## O vacancy at the 180° domain wall on (110) in polar orthorhombic (Pca2₁) HfO2, with the tetragonal pattern reversed and the polar layers in register, charge +2, defect at (0.25, 0.75, 0.25) of the non-polar parent's cell, 3-fold O site, one defect per 73 Å² of wall
r²SCAN on r²SCAN+rVV10 geometries results
remark: not checked against measurements; uncorrected for its images' field, which can attract the wall
binding energy to the wall (positive if they attract): 0.963 eV
size of its energy difference between the two domains: 0.002 eV